| Formula | Symmetry | Case | Theory | Remark | Result |
|---|---|---|---|---|---|
| anatase O<sub>2</sub>Ti | I4<sub>1</sub>/amd | point defect Sn<sub>Ti</sub>, total magnetization (μB): 1 for q = +1, 0 for q = 0 | HSE | from an extrapolated curve; such barriers missed their lab check, and real ones can be far lower | Marcus capture barrier (electron capture at charge +1) 0.73 eV |
| monoclinic O<sub>2</sub>Zr | - | point defect C<sub>O</sub>, 3-fold Zr-coordinated O site, mean distance 2.09 Å, total magnetic moment 1 μB for q = +5 and 0 μB for q = +4, metastable configuration for q = +5 | DD-r²SCAN | it has rearranged away from the named sites; one charge is never the lowest (negative U); one vibration describes it poorly; such barriers missed their lab check, and real ones can be far lower | Marcus capture barrier (electron capture at charge +5) 0.69 eV |
| diamond cubic Si | - | nearest-neighbor Se<sub>Si</sub>–Ni<sub>i</sub> pair, total magnetization (μB): 0 for q = +2, 1 for q = +1 | r²SCAN | such barriers missed their lab check, and real ones can be far lower | Marcus capture barrier (electron capture at charge +2) 1.96 eV; classical capture barrier from the configuration-coordinate curves (hole capture at charge +1) 0.04 eV; Marcus capture barrier (hole capture at charge +1) 0.04 eV |
| 4H-SiC | P63mc | C on Si's site next to a vacancy of Si, on the hexagonal site of Si and the quasi-cubic site of Si, net spin 0 μB at charge 0 and 1 μB at charge -1, in a metastable form at charge -1 | r²SCAN | the spin is unsure; may be a broken-symmetry spin state; such barriers missed their lab check, and real ones can be far lower | Marcus capture barrier (electron capture at charge 0) 1.27 eV; classical capture barrier from the configuration-coordinate curves (hole capture at charge -1) 0.83 eV; Marcus capture barrier (hole capture at charge -1) 0.76 eV |
| wurtzite AlN | P6<sub>3</sub>mc | point defect Ta<sub>Al</sub>, total magnetization (μB): 0 for q = +2, 1 for q = +1 | HSE | such barriers missed their lab check, and real ones can be far lower | Marcus capture barrier (electron capture at charge +2) 0.60 eV; classical capture barrier from the configuration-coordinate curves (hole capture at charge +1) 2.12 eV; Marcus capture barrier (hole capture at charge +1) 1.90 eV |
| GaInO<sub>4</sub>Zn | P2/m | nearest-neighbor W<sub>In</sub>–V<sub>Ga</sub> pair, ordered cation arrangement, at the In site with 6 O nearest neighbours, mean distance 2.19 Å, net magnetization 0 μB in charge state 0 and 1 μB in charge state -1, metastable structure in charge state 0 | r²SCAN | the same atoms are lower as another defect; one charge would lose its carrier to a band; from an extrapolated curve; such barriers missed their lab check, and real ones can be far lower | Marcus capture barrier (electron capture at charge 0) 0.40 eV; Marcus capture barrier (hole capture at charge -1) 0.35 eV |
| wurtzite GaN | P63mc | Al on Ga's site next to a vacancy of N, net spin 0 μB at charge +3 and 1 μB at charge +2 | DD-r²SCAN | one charge is never the lowest (negative U); the pair isn't bound at some charges; such barriers missed their lab check, and real ones can be far lower | Marcus capture barrier (electron capture at charge +3) 0.89 eV; classical capture barrier from the configuration-coordinate curves (hole capture at charge +2) 0.00 eV; Marcus capture barrier (hole capture at charge +2) 0.01 eV |
| β-Ga<sub>2</sub>O<sub>3</sub> | C2/m | point defect Na<sub>Ga</sub>, 6-fold O-coordinated Ga site, mean distance 2.00 Å, total magnetic moment 0 μB for q = 0 and 1 μB for q = -1 | HISS | a lower electronic state was found; one vibration describes it poorly; the host also self-traps holes; from an extrapolated curve; such barriers missed their lab check, and real ones can be far lower | Marcus capture barrier (hole capture at charge -1) 0.33 eV |